At the rev-vdW-DF2 level, CdI2-type CoO2 shows a calculated band gap of 0.0 eV.
According to PBE, ordered W0.5Mo0.5O3 [#99] has a calculated band gap of 0.2 eV.